Relaxed structures from a DFT study of interstitial H near the interface of Al2O3 on Al0.25Ga0.75N(0001)

They can include metastable forms and reference structures, such as a clean host or a free molecule. Learned potentials proposed many of the starting structures, and made any amorphous part.

A periodic cell (Al71Ga56H5N75O79, net moment 1 μB), relaxed in r2SCAN:
286
Lattice="11.4785 0 0 -0.4415 11.47 0 -0.3357 -0.4538 23.5157" pbc="T T T"
N 3.466 0.867 -0.002
N 8.747 2.346 0.07
N 2.516 3.99 0.116
N 10.936 4.789 0.119
N 7.829 5.449 0.085
N 0.791 10.075 0.051
N 0.348 1.671 0.191
N 4.714 6.278 0.206
N 6.919 8.579 0.184
N 6.527 0.153 0.301
N 1.733 7.069 0.279
N 10.033 7.827 0.324
N 3.941 9.316 0.253
N 9.115 10.899 0.314
Ga 7.317 3.615 0.52
Al 5.147 1.431 0.703
Ga 2.17 2.168 0.715
Ga 10.46 2.994 0.726
Ga 4.315 4.45 0.744
Ga 1.21 5.245 0.807
Ga 9.553 5.987 0.826
Ga 6.543 6.747 0.794
Al 3.486 7.56 0.849
Ga 0.349 8.341 0.847
Ga 2.552 10.607 0.752
Ga 10.951 11.327 0.799
Al 8.283 0.695 0.861
Ga 8.665 9.078 0.901
Al 5.659 9.825 0.854
N 7.262 3.244 2.448
N 8.248 0.605 2.745
N 5.104 1.335 2.65
N 2.138 2.17 2.694
N 10.491 2.974 2.69
H 7.475 4.235 2.744
N 4.318 4.487 2.711
N 6.504 6.892 2.749
N 3.398 7.549 2.737
N 5.635 9.91 2.738
N 2.535 10.654 2.713
N 10.946 11.374 2.746
N 1.23 5.301 2.761
N 9.67 6.084 2.778
N 0.418 8.325 2.788
N 8.73 9.083 2.821
Al 6.484 0.185 3.324
Al 3.406 0.909 3.331
Ga 0.353 1.706 3.344
Ga 8.746 2.381 3.337
Ga 5.547 3.113 3.304
Ga 2.541 3.979 3.334
Ga 3.858 9.361 3.344
Ga 10.934 4.752 3.388
Ga 4.766 6.284 3.36
Al 1.683 7.045 3.376
Ga 10.113 7.855 3.397
Ga 6.938 8.65 3.419
Ga 0.808 10.124 3.397
Ga 9.172 10.871 3.395
Ga 7.903 5.783 3.51
N 6.515 0.202 5.231
N 3.399 0.909 5.252
N 0.306 1.74 5.306
N 8.776 2.496 5.291
N 5.648 3.233 5.255
N 2.549 3.989 5.291
N 4.803 6.333 5.321
N 1.665 7.048 5.277
N 10.049 7.872 5.35
N 3.836 9.401 5.3
N 0.827 10.146 5.346
N 10.927 4.723 5.35
N 7.835 5.642 5.436
N 6.986 8.602 5.372
N 9.172 10.857 5.352
Ga 8.278 0.697 5.923
Ga 5.173 1.448 5.899
Ga 2.095 2.205 5.94
Al 10.499 2.975 5.944
Ga 7.421 3.777 5.887
Ga 4.324 4.523 5.887
Ga 3.428 7.595 5.918
Ga 0.359 8.35 5.949
Al 8.737 9.109 5.948
Ga 5.624 9.898 5.921
Al 2.551 10.647 5.928
Ga 11.388 -0.064 5.962
Ga 1.228 5.265 5.951
Ga 9.648 6.067 5.973
Al 6.514 6.864 5.963
N 5.161 1.467 7.849
N 4.274 4.512 7.829
N 6.522 6.843 7.837
N 8.755 9.117 7.842
N 2.57 10.624 7.829
N -0.056 -0.034 7.922
N 8.285 0.726 7.883
N 2.058 2.243 7.92
N 10.498 2.92 7.856
N 7.442 3.722 7.853
N 1.258 5.239 7.929
N 9.638 6.036 7.902
N 3.431 7.641 7.873
N 0.354 8.335 7.897
N 5.583 9.9 7.87
Ga 5.636 3.256 8.435
Ga 4.75 6.315 8.428
Ga 6.501 0.215 8.505
Ga 3.397 0.94 8.509
Al 0.331 1.705 8.542
Al 8.747 2.47 8.459
Al 2.578 3.982 8.479
Ga 10.917 4.73 8.518
Ga 7.843 5.545 8.464
Ga 1.681 7.067 8.514
Ga 10.066 7.819 8.528
Ga 6.963 8.649 8.46
Al 3.856 9.395 8.477
Ga 0.811 10.114 8.542
Ga 9.196 10.906 8.506
N 8.778 2.484 10.344
N 4.764 6.291 10.345
N 5.608 3.286 10.374
N 2.657 3.991 10.39
N 7.814 5.55 10.416
N 6.94 8.717 10.391
N 3.857 9.428 10.374
N 6.462 0.221 10.467
N 3.37 0.903 10.48
N 0.305 1.695 10.493
N 10.882 4.706 10.487
N 1.694 7.042 10.488
N 10.065 7.778 10.471
N 0.853 10.06 10.507
N 9.215 10.901 10.454
Ga 7.408 3.731 10.921
Ga 1.241 5.211 10.895
Ga 5.125 1.53 11.029
Al 10.46 2.941 11.049
Al 4.385 4.573 10.99
Ga 6.505 6.877 10.959
Ga 3.495 7.611 10.982
Ga 8.748 9.125 11.014
Al 5.597 9.923 10.997
Ga 8.28 0.704 11.065
Ga 2.086 2.241 11.066
Al 2.555 10.613 11.114
Ga -0.058 -0.17 11.189
Ga 9.543 6.021 11.174
Ga 0.344 8.271 11.155
H 8.314 0.719 12.599
O 1.171 4.994 12.723
O 6.601 7.341 12.729
O 5.343 9.91 12.736
O 4.736 2.029 12.849
O 7.338 3.372 12.753
O 4.743 4.768 12.751
O 3.873 7.485 12.784
O 9.067 8.966 12.834
O 10.409 2.975 12.873
O 2.593 10.79 12.91
O 1.872 2.427 12.988
O 9.006 6.106 13.006
O -0.245 10.729 12.992
O 0.237 7.878 13.055
Al 5.693 3.391 13.629
Al 8.16 7.644 13.559
Al 8.761 2.843 13.748
Al 0.515 3.567 13.671
Al 5.326 8.291 13.699
Al 3.989 6.035 13.804
Al 0.839 6.374 13.787
Al 4.169 10.733 13.835
Al 3.32 2.169 13.988
Al 10.577 9.192 13.953
Al 1.143 11.16 14.188
O 8.689 1.274 14.628
O -0.362 5.344 14.594
O 2.407 6.168 14.656
O 5.543 0.401 14.819
O 4.146 3.541 14.844
Al 9.334 5.694 14.791
O 6.967 8.557 14.758
O 5.104 6.771 14.92
O 4.245 9.303 14.866
O 3.095 0.693 14.999
O 9.602 7.592 14.985
O 0.438 0.803 15.059
O 6.687 2.907 15.086
O 9.03 3.943 15.054
O 0.754 9.652 15.121
O 9.478 10.187 15.127
Al 10.168 0.441 15.261
Al 7.043 1.083 15.44
O 0.866 3.351 15.404
O 7.524 5.843 15.52
Al 8.002 9.54 15.85
Al 6.512 7.227 16.011
Al 7.498 4.132 16.181
Al -0.115 4.735 16.331
Al 4.508 0.753 16.358
Al 2.355 6.345 16.425
O 7.26 11.006 16.413
Al 0.554 1.925 16.554
Al 4.347 3.859 16.588
Al 4.032 9.024 16.556
O 2.518 8.094 16.73
O 10.311 1.268 16.787
O 9.746 5.685 16.816
Al 0.994 9.107 16.769
O 0.737 6.139 16.876
Al 9.65 7.466 16.899
O 6.145 1.339 17.042
O 7.988 8.16 16.98
O 3.807 2.265 17.132
O 5.928 4.418 17.228
O 5.314 7.942 17.222
O 3.266 5.11 17.291
O 10.813 8.765 17.29
O 3.954 10.655 17.295
O -0.213 3.401 17.546
O 8.485 3.697 17.664
Al 7.152 0.284 17.937
Al 9.605 2.379 17.948
O 1.509 1.318 17.994
O 1.574 9.796 18.356
O 8.478 1.103 18.649
Al 9.075 5.244 18.551
Al 3.245 2.223 18.811
O 9.723 7.121 18.863
Al 5.065 7.571 18.942
Al 10.269 9.183 18.965
Al 1.516 -0.1 19.091
Al 5.883 4.539 19.05
O 5.896 10.695 19.092
O 2.089 3.59 19.202
Al 2.92 5.211 19.242
O 8.673 10.004 19.183
Al 4.079 10.559 19.212
O -0.635 10.901 19.152
Al 0.265 3.36 19.333
O 4.641 5.91 19.303
O 3.742 8.72 19.261
O 1.685 6.553 19.356
Al 9.847 0.366 19.532
O 3.391 0.508 19.459
O 10.55 2.05 19.478
O 4.773 3.184 19.521
O 10.638 4.842 19.482
Al 1.945 8.356 19.521
O 7.523 5.12 19.564
Al -0.183 6.566 19.688
Al 7.105 9.586 19.714
O 6.495 7.991 19.803
O 0.121 8.419 19.944
O 1.564 -0.365 21.005
O 6.715 2.007 21.188
O 0.528 3.521 21.216
O 3.036 5.025 21.175
O 3.972 10.52 21.189
O 9.296 0.49 21.253
O 2.043 8.572 21.343
O 3.356 2.183 21.387
Al 5.199 2.832 21.388
O 5.786 4.669 21.408
Al 3.157 0.36 21.536
O 8.93 3.759 21.453
Al 7.581 5.029 21.494
O 10.814 6.278 21.454
O 7.228 9.658 21.486
O 8.008 6.818 21.611
O 4.815 7.546 21.595
O 10.011 9.171 21.603
Al 0.463 9.496 21.617
Al 8.351 2.008 21.7
Al 2.219 3.544 21.748
Al 10.581 4.46 21.719
Al 6.617 7.976 21.754
Al 4.462 5.8 21.85
Al 3.662 8.91 21.903
Al 9.619 7.44 22.014
Al 8.744 10.373 22.013
H 0.008 1.191 22.684
H 6.223 -0.319 22.791
H 1.365 6.637 22.774
N 5.184 2.689 23.463

A periodic cell (Al71Ga56H5N75O79, net moment 1 μB), relaxed in r2SCAN:
286
Lattice="11.4785 0 0 -0.4415 11.47 0 -0.3357 -0.4538 23.5157" pbc="T T T"
N 3.471 0.878 0.006
N 7.827 5.466 -0.001
N 8.763 2.375 0.072
N 2.51 3.999 0.123
N 10.945 4.797 0.118
N 0.789 10.082 0.054
N 0.347 1.681 0.198
N 4.699 6.29 0.199
N 6.914 8.579 0.178
N 6.531 0.171 0.311
N 1.731 7.081 0.278
N 10.024 7.825 0.321
N 3.945 9.332 0.254
N 9.108 10.918 0.322
Al 5.144 1.44 0.725
Ga 2.17 2.175 0.731
Ga 10.479 3.011 0.76
Ga 4.292 4.477 0.777
Ga 1.213 5.26 0.82
Ga 9.548 5.976 0.807
Ga 6.53 6.739 0.774
Ga 2.549 10.616 0.762
Ga 10.953 11.335 0.809
Al 8.285 0.723 0.869
Al 3.479 7.579 0.851
Ga 0.342 8.345 0.854
Ga 8.659 9.084 0.901
Al 5.663 9.831 0.862
H 7.525 3.821 1.943
N 5.167 1.397 2.668
N 2.152 2.169 2.704
N 10.512 2.968 2.71
N 4.312 4.49 2.729
N 6.523 6.794 2.732
N 3.395 7.559 2.736
N 5.658 9.897 2.746
N 2.547 10.669 2.721
N 8.239 0.694 2.751
N 1.232 5.306 2.767
N 9.599 6.012 2.764
N 0.39 8.305 2.793
N 8.719 9.089 2.815
N 10.943 11.371 2.751
N 7.418 3.738 2.948
Al 6.502 0.187 3.345
Al 3.436 0.927 3.345
Ga 0.37 1.694 3.365
Ga 8.787 2.428 3.434
Ga 5.589 3.181 3.365
Ga 2.538 3.976 3.357
Ga 10.943 4.748 3.397
Ga 4.75 6.286 3.366
Al 1.679 7.047 3.385
Ga 10.07 7.81 3.389
Ga 6.946 8.585 3.412
Ga 3.865 9.366 3.355
Ga 0.804 10.114 3.403
Ga 9.162 10.886 3.398
Ga 7.846 5.578 3.452
N 6.524 0.181 5.245
N 3.407 0.894 5.259
N 0.314 1.722 5.323
N 5.641 3.212 5.308
N 2.545 3.977 5.307
N 4.799 6.316 5.321
N 1.665 7.036 5.28
N 10.036 7.838 5.34
N 3.839 9.388 5.305
N 0.826 10.127 5.348
N 8.794 2.465 5.365
N 10.925 4.704 5.355
N 7.814 5.561 5.375
N 6.988 8.562 5.363
N 9.17 10.835 5.351
Ga 5.175 1.423 5.923
Ga 7.417 3.732 5.947
Ga 4.317 4.51 5.912
Al 6.524 6.818 5.944
Ga 3.427 7.583 5.927
Ga 0.349 8.329 5.948
Al 8.735 9.084 5.942
Ga 5.631 9.87 5.925
Al 2.551 10.631 5.934
Ga 11.388 -0.083 5.972
Ga 8.285 0.667 5.956
Ga 2.101 2.19 5.957
Al 10.516 2.957 5.979
Ga 1.224 5.256 5.963
Ga 9.619 6.032 5.956
N 4.272 4.497 7.85
N 6.532 6.813 7.823
N 8.755 9.098 7.837
N 2.57 10.607 7.833
N -0.056 -0.051 7.931
N 8.287 0.702 7.908
N 5.163 1.444 7.87
N 2.062 2.227 7.935
N 10.505 2.904 7.883
N 7.443 3.698 7.894
N 1.256 5.225 7.939
N 9.625 6.013 7.89
N 3.433 7.626 7.879
N 0.35 8.317 7.897
N 5.586 9.877 7.874
Ga 4.756 6.302 8.43
Ga 6.504 0.191 8.521
Ga 3.397 0.92 8.522
Al 8.754 2.445 8.481
Ga 5.63 3.235 8.455
Al 2.575 3.968 8.492
Ga 10.915 4.719 8.526
Ga 7.843 5.526 8.483
Ga 1.681 7.053 8.518
Ga 10.062 7.797 8.523
Ga 6.965 8.622 8.456
Al 3.858 9.379 8.481
Ga 0.811 10.095 8.546
Ga 9.199 10.882 8.516
Al 0.336 1.687 8.557
N 4.768 6.28 10.348
N 8.782 2.464 10.365
N 5.608 3.269 10.391
N 2.659 3.977 10.402
N 7.816 5.535 10.431
N 6.942 8.697 10.389
N 3.859 9.415 10.38
N 6.465 0.204 10.482
N 3.372 0.888 10.493
N 0.307 1.681 10.505
N 10.881 4.694 10.496
N 1.695 7.029 10.495
N 10.065 7.761 10.469
N 0.854 10.046 10.514
N 9.218 10.883 10.462
Ga 7.411 3.715 10.926
Ga 1.241 5.198 10.898
Ga 5.127 1.512 11.038
Al 4.386 4.562 10.992
Ga 6.506 6.862 10.965
Ga 3.495 7.598 10.983
Ga 8.75 9.108 11.01
Al 5.6 9.905 10.997
Ga 8.284 0.682 11.079
Ga 2.088 2.227 11.071
Al 10.464 2.928 11.055
Al 2.556 10.599 11.121
Ga -0.056 -0.182 11.194
Ga 9.546 6.008 11.18
Ga 0.343 8.258 11.153
H 8.315 0.693 12.614
O 1.174 4.985 12.731
O 6.599 7.33 12.736
O 5.348 9.894 12.738
O 7.344 3.364 12.762
O 4.75 4.766 12.752
O 3.872 7.473 12.789
O 9.066 8.962 12.835
O 4.738 2.023 12.86
O 10.416 2.97 12.883
O 2.597 10.789 12.92
O 1.869 2.414 12.998
O 9.005 6.104 13.015
O -0.244 10.732 13.003
O 0.234 7.879 13.061
Al 5.694 3.392 13.621
Al 8.158 7.641 13.558
Al 8.773 2.844 13.747
Al 0.524 3.556 13.672
Al 5.323 8.278 13.698
Al 3.986 6.023 13.807
Al 0.838 6.373 13.782
Al 4.178 10.72 13.826
Al 10.577 9.195 13.947
Al 3.321 2.168 13.988
Al 1.143 11.166 14.192
O 8.691 1.284 14.643
O -0.36 5.354 14.605
O 2.402 6.17 14.66
O 5.542 0.392 14.817
O 4.133 3.554 14.834
Al 9.337 5.698 14.79
O 6.962 8.555 14.76
O 5.099 6.762 14.928
O 4.243 9.296 14.866
O 3.086 0.705 15.012
O 9.6 7.596 14.988
O 0.429 0.804 15.074
O 6.673 2.911 15.091
O 9.029 3.946 15.057
O 0.761 9.661 15.126
O 9.476 10.185 15.128
Al 10.16 0.436 15.273
Al 7.037 1.09 15.433
O 0.862 3.351 15.41
O 7.527 5.847 15.526
Al 7.997 9.54 15.844
Al 6.508 7.227 16.01
Al 7.495 4.136 16.17
Al 4.504 0.753 16.346
Al -0.112 4.735 16.329
Al 2.351 6.35 16.424
O 7.265 11.01 16.413
Al 0.543 1.924 16.554
Al 4.342 3.868 16.569
Al 4.029 9.025 16.553
O 2.515 8.097 16.738
O 10.302 1.244 16.817
O 9.75 5.696 16.814
Al 0.999 9.12 16.77
O 0.744 6.122 16.907
Al 9.65 7.479 16.886
O 6.141 1.341 17.038
O 7.987 8.167 16.983
O 3.809 2.273 17.118
O 5.922 4.427 17.211
O 5.313 7.951 17.221
O 3.268 5.116 17.286
O 10.819 8.77 17.287
O 3.956 10.659 17.292
O -0.232 3.394 17.541
O 8.478 3.707 17.662
Al 7.15 0.287 17.926
Al 9.595 2.39 17.948
O 1.51 1.334 18.006
O 1.58 9.811 18.357
Al 9.089 5.261 18.527
O 8.45 1.128 18.676
Al 3.198 2.213 18.769
O 9.724 7.14 18.86
Al 5.06 7.584 18.938
Al 5.877 4.562 19.015
Al 10.267 9.183 18.96
Al 1.517 -0.095 19.1
O 5.895 10.72 19.102
O -0.632 10.905 19.145
O 2.088 3.603 19.18
Al 2.91 5.226 19.223
O 8.671 10.022 19.167
Al 4.075 10.57 19.204
Al 0.259 3.372 19.327
O 4.637 5.919 19.285
O 3.743 8.736 19.26
O 1.694 6.571 19.361
Al 9.846 0.362 19.505
O 3.39 0.521 19.455
O 10.532 2.063 19.489
O 4.807 3.171 19.505
O 10.652 4.864 19.457
O 7.52 5.144 19.531
Al 1.948 8.373 19.522
Al -0.175 6.582 19.674
Al 7.105 9.598 19.707
O 6.489 8.008 19.798
O 0.124 8.434 19.943
O 1.564 -0.348 21.008
O 9.307 0.489 21.238
O 0.534 3.536 21.205
O 3.044 5.019 21.161
O 3.977 10.544 21.189
Al 5.134 2.897 21.322
O 2.047 8.595 21.342
O 3.356 2.202 21.382
O 6.78 2.249 21.408
O 8.975 3.803 21.418
O 5.774 4.715 21.387
Al 7.595 5.084 21.411
O 10.828 6.298 21.446
Al 3.156 0.373 21.548
O 7.227 9.679 21.48
O 8.02 6.857 21.573
O 4.808 7.568 21.587
O 10.012 9.188 21.603
Al 0.464 9.51 21.623
Al 8.486 2.041 21.662
Al 10.613 4.495 21.731
Al 6.614 7.995 21.75
Al 2.214 3.558 21.762
Al 4.444 5.83 21.849
Al 3.664 8.934 21.907
Al 9.628 7.457 22.011
Al 8.744 10.379 22.023
H 0.014 1.203 22.691
H 6.218 -0.323 22.802
H 1.36 6.648 22.772
N 5.128 2.702 23.492
Ga 6.945 3.171 23.48

A periodic cell (Al71Ga56H5N75O79, charge -1), relaxed in r2SCAN:
286
Lattice="11.4785 0 0 -0.4415 11.47 0 -0.3357 -0.4538 23.5157" pbc="T T T"
N 7.847 5.52 0.034
N 8.719 2.401 0.124
N 2.532 4 0.129
N 10.949 4.792 0.129
N 0.802 10.087 0.054
N 0.345 1.687 0.203
N 4.713 6.289 0.211
N 6.918 8.61 0.187
N 6.536 0.174 0.28
N 1.74 7.079 0.286
N 10.045 7.846 0.32
N 3.954 9.334 0.265
N 9.13 10.911 0.295
Al 5.155 1.457 0.695
Ga 2.171 2.178 0.729
Ga 7.349 3.738 0.66
Al 8.295 0.709 0.846
Ga 10.453 3.001 0.778
Ga 4.333 4.455 0.792
Ga 1.222 5.25 0.823
Ga 9.568 6.005 0.813
Ga 6.541 6.777 0.786
Ga 2.564 10.627 0.762
Ga 10.957 11.338 0.805
Al 3.492 7.576 0.861
Ga 0.357 8.352 0.856
Ga 8.669 9.097 0.899
Al 5.67 9.868 0.884
N 5.078 1.377 2.584
N 7.408 3.806 2.611
N 8.307 0.622 2.69
N 2.121 2.171 2.702
N 10.471 2.962 2.724
N 4.338 4.467 2.745
N 6.516 6.829 2.739
N 3.402 7.564 2.744
N 2.539 10.658 2.72
N 10.96 11.363 2.747
N 1.237 5.299 2.771
N 9.619 6.022 2.764
N 0.394 8.302 2.796
N 8.729 9.077 2.815
N 5.669 9.954 2.768
Al 3.42 0.931 3.316
Ga 2.563 3.969 3.345
Ga 7.828 5.524 3.343
Ga 3.89 9.385 3.349
Al 6.531 0.34 3.382
Ga 0.333 1.704 3.353
Ga 8.615 2.441 3.375
Ga 5.715 3.109 3.353
Ga 10.934 4.729 3.38
Ga 4.755 6.268 3.354
Al 1.685 7.043 3.379
Ga 10.07 7.803 3.384
Ga 6.938 8.618 3.407
Ga 0.809 10.11 3.398
Ga 9.175 10.878 3.379
H 6.907 1.932 3.987
N 3.403 0.897 5.249
N 6.504 0.128 5.306
N 0.311 1.72 5.32
N 5.597 3.252 5.342
N 2.528 3.98 5.305
N 10.921 4.707 5.347
N 7.804 5.538 5.308
N 4.785 6.323 5.319
N 1.657 7.036 5.28
N 10.03 7.837 5.34
N 3.829 9.384 5.307
N 0.822 10.126 5.349
N 9.168 10.836 5.345
N 8.802 2.48 5.357
N 6.987 8.552 5.364
Ga 8.271 0.681 5.927
Ga 5.181 1.434 5.905
Ga 2.099 2.189 5.938
Ga 7.4 3.721 5.917
Ga 4.295 4.525 5.909
Ga 1.211 5.255 5.947
Ga 9.595 6.021 5.915
Al 6.526 6.799 5.905
Ga 3.421 7.585 5.913
Ga 0.341 8.327 5.936
Al 8.728 9.086 5.928
Ga 5.623 9.845 5.932
Al 2.55 10.636 5.922
Ga 11.381 -0.082 5.956
Al 10.509 2.958 5.955
N 6.53 6.803 7.801
N 8.75 9.096 7.831
N 2.564 10.607 7.83
N -0.061 -0.052 7.923
N 8.284 0.702 7.899
N 5.154 1.444 7.869
N 2.056 2.228 7.928
N 10.503 2.905 7.875
N 7.435 3.7 7.884
N 4.255 4.507 7.858
N 1.244 5.227 7.934
N 9.612 6.011 7.866
N 3.425 7.625 7.875
N 0.344 8.315 7.891
N 5.578 9.861 7.889
Ga 5.62 3.239 8.434
Ga 4.753 6.304 8.419
Ga 6.96 8.611 8.444
Ga 6.498 0.187 8.498
Ga 3.393 0.922 8.511
Al 0.331 1.688 8.542
Al 8.747 2.447 8.46
Al 2.564 3.97 8.483
Ga 10.902 4.72 8.506
Ga 7.835 5.52 8.467
Ga 1.675 7.052 8.506
Ga 10.053 7.792 8.503
Al 3.849 9.376 8.478
Ga 0.805 10.096 8.533
Ga 9.191 10.883 8.499
N 4.766 6.283 10.342
N 8.776 2.465 10.352
N 5.6 3.272 10.381
N 2.648 3.979 10.398
N 7.81 5.536 10.422
N 6.939 8.694 10.383
N 3.849 9.414 10.379
N 6.459 0.204 10.47
N 3.365 0.889 10.489
N 0.302 1.68 10.499
N 10.873 4.697 10.484
N 1.691 7.029 10.487
N 10.06 7.758 10.456
N 0.848 10.045 10.505
N 9.213 10.881 10.451
Ga 7.403 3.713 10.913
Ga 1.231 5.2 10.89
Ga 5.122 1.514 11.026
Al 10.456 2.929 11.044
Al 4.38 4.563 10.984
Ga 6.502 6.863 10.962
Ga 3.491 7.598 10.978
Ga 8.746 9.106 11.001
Al 5.594 9.906 10.988
Ga 8.278 0.683 11.062
Ga 2.083 2.228 11.066
Ga 0.337 8.257 11.142
Al 2.55 10.6 11.116
Ga -0.062 -0.184 11.183
Ga 9.538 6.008 11.173
H 8.312 0.691 12.598
O 4.739 4.763 12.749
O 1.165 4.99 12.723
O 6.599 7.333 12.732
O 5.342 9.899 12.733
O 7.338 3.369 12.753
O 3.871 7.477 12.784
O 9.067 8.959 12.826
O 4.736 2.024 12.854
O 10.409 2.974 12.873
O 2.593 10.785 12.916
O 1.872 2.423 12.991
O 9.006 6.105 13.011
O -0.245 10.725 12.991
O 0.235 7.876 13.05
Al 5.692 3.39 13.624
Al 8.159 7.642 13.557
Al 8.763 2.85 13.746
Al 0.518 3.561 13.667
Al 5.323 8.284 13.698
Al 3.988 6.028 13.804
Al 0.837 6.373 13.783
Al 4.175 10.729 13.832
Al 10.575 9.191 13.947
Al 3.32 2.172 13.99
Al 1.143 11.16 14.186
O 8.687 1.28 14.623
O -0.363 5.351 14.598
O 2.405 6.169 14.655
O 5.544 0.399 14.819
O 4.145 3.547 14.845
Al 9.336 5.701 14.798
O 6.967 8.558 14.756
O 5.103 6.767 14.921
O 4.247 9.302 14.868
O 3.094 0.701 15.004
O 0.437 0.808 15.049
O 9.603 7.601 14.987
O 6.684 2.913 15.088
O 9.028 3.948 15.054
O 0.754 9.655 15.123
O 9.476 10.193 15.118
Al 10.167 0.447 15.254
Al 7.043 1.087 15.438
O 0.869 3.356 15.399
O 7.524 5.848 15.523
Al 8.003 9.543 15.846
Al 6.511 7.231 16.012
Al 7.498 4.136 16.185
Al -0.11 4.742 16.331
Al 4.507 0.76 16.359
Al 2.357 6.353 16.424
O 7.265 11.01 16.41
Al 0.558 1.928 16.549
Al 4.354 3.868 16.591
Al 4.031 9.032 16.56
O 2.516 8.103 16.728
O 10.311 1.281 16.776
O 9.748 5.695 16.813
Al 0.993 9.118 16.774
O 0.739 6.147 16.878
Al 9.653 7.477 16.907
O 6.15 1.343 17.039
O 7.989 8.167 16.98
O 3.817 2.274 17.137
O 5.935 4.425 17.235
O 5.314 7.949 17.219
O 3.27 5.119 17.286
O 10.809 8.784 17.295
O 3.954 10.665 17.295
O -0.205 3.407 17.542
O 8.492 3.704 17.664
Al 7.162 0.294 17.936
Al 9.616 2.389 17.947
O 1.508 1.315 17.978
O 1.574 9.808 18.357
O 8.49 1.113 18.643
Al 9.082 5.253 18.553
Al 3.279 2.244 18.826
O 9.729 7.131 18.859
Al 5.066 7.583 18.941
Al 10.272 9.199 18.979
Al 1.518 -0.085 19.09
Al 5.892 4.554 19.066
O 5.898 10.71 19.088
O 2.1 3.596 19.194
Al 2.929 5.219 19.247
O 3.742 8.732 19.247
O 8.675 10.02 19.189
Al 4.082 10.572 19.218
O -0.637 10.918 19.168
Al 0.276 3.375 19.334
O 4.645 5.923 19.294
O 1.694 6.561 19.356
O 3.398 0.528 19.461
O 10.563 2.064 19.475
O 4.783 3.2 19.525
O 10.652 4.855 19.466
Al 1.951 8.366 19.525
Al 9.848 0.392 19.552
O 7.534 5.137 19.564
Al -0.176 6.573 19.689
Al 7.105 9.601 19.715
O 6.492 8.011 19.8
O 0.13 8.424 19.942
O 1.574 -0.351 21.001
O 6.718 2.011 21.182
O 0.545 3.539 21.215
O 3.044 5.036 21.174
O 3.975 10.527 21.182
O 9.291 0.525 21.272
O 2.054 8.586 21.345
O 3.385 2.205 21.404
Al 5.225 2.856 21.428
O 5.793 4.691 21.396
Al 3.166 0.377 21.542
O 8.938 3.777 21.457
Al 7.593 5.063 21.511
O 10.815 6.281 21.452
O 7.232 9.68 21.482
O 8.019 6.862 21.588
O 4.817 7.559 21.595
O 10.023 9.19 21.587
Al 0.476 9.514 21.627
Al 10.592 4.462 21.743
Al 8.332 2.043 21.754
Al 2.235 3.557 21.769
Al 6.62 8.001 21.763
Al 4.465 5.812 21.865
Al 3.671 8.925 21.921
Al 9.63 7.459 22.012
Al 8.752 10.39 22.004
H -0.006 1.217 22.697
H 6.229 -0.312 22.772
H 1.372 6.643 22.781
N 3.132 0.43 23.498
N 5.237 2.731 23.51
